We ran r²SCAN on hexagonal SnSiO4 [P63mc] (remark: doubtful: the cell and its end members may not have kept one structure) and found that its enthalpy of mixing ΔH_mix from the P63/mmc end members SiO2 and SnO2 is 17.28 meV/atom.
When SnSi3O8 [P3m1] is calculated with rigid-ion Morse (force field) (remark: doubtful: the cell and its end members may not have kept one structure), the enthalpy of mixing ΔH_mix from the P63/mmc end members SiO2 and SnO2 is 60.34 meV/atom.